Task: estimate the LAK on r2SCAN geometries result for a Ga atom (neighbours O at 1.75, 1.81, 1.96 and 2.07 Å; nearest metal Ga at 3.02 Å; 2.22 Å from the defect) at an O vacancy (charge +2; the missing O was bonded to 2 Ga and 2 Zn; nearest metals Ga at 2.2 Å, Ga at 2.4 Å, Zn at 2.5 Å, Zn at 2.8 Å and Ga at 3.4 Å) in amorphous Ga-Zn oxide (Ga:Zn = 5:1) (remark: such values missed their lab check; a learned potential made the glass).
Answer: gallium-71 quadrupolar coupling C_Q -43.2 MHz and quadrupolar asymmetry parameter ηQ 0.77

Task: estimate the HSE06 on r2SCAN geometries result for a Ga atom (bonded to 5 O; to 4 O without the defect; 2.40 Å from the defect) at interstitial H (charge -1; as a hydroxyl; nearest metals Ga at 2.4 Å, Zn at 2.7 Å, Ga at 2.7 Å, Ga at 3.0 Å and Zn at 3.1 Å) in non-crystalline Ga-Zn oxide of metal composition Ga:Zn = 2:1 (remark: such values missed their lab check; a learned potential made the glass; metals trap two of the electrons; the sign means little, as η is near 1).
Answer: gallium-71 quadrupolar coupling C_Q 15.4 MHz